Calculated properties

- GaSe, neutral Ga vacancy in a sheet, 36-atom cell: PBEsol largest spin moment on one atom 0.017 μB
- GeSi₄C [Imm2], (010) facet, 3.6 Å film: PBE (remark: doubtful: it includes the strain energy of another functional's geometry) surface energy 0.93 J/m²
- barium sulfide BaS₂ [C2/c]: r2SCAN highest zone-centre vibration of the computed cell 476.7 cm⁻¹
- SnSb2Se2Te2 [R3m]: LDA formation energy -0.25 eV per atom
- L-SbOF [Pnma], neutral O vacancy, 24-atom cell: PBE+D3(BJ) theoretical widest gap near the Fermi level 1.542 eV, theoretical gap between filled and empty levels 1.542 eV
- SnO [Pmn21], sheet, 1 layer: r2SCAN+rVV10 hole mass (harmonic mean over directions) 0.963 m_e
- PbSnSTe [R3m]: PBE formation energy -0.39 eV per atom
- TiRu2NbO8 [Cmmm]: HSE06 largest spin moment on one atom 0.950 μB